h-BN-like ZnO with 12.5% Ga and 6.25% compensating vacancies on the cation sublattice, constrained to be planar (no applied stress, one SQS realization with cell contents Zn₃₉Ga₆O₄₈) was studied in r2SCAN+rVV10, where its mean net Bader charge of Zn equals 1.31 e, its mean net Bader charge of Ga equals 1.95 e and its mean net Bader charge of O equals -1.31 e.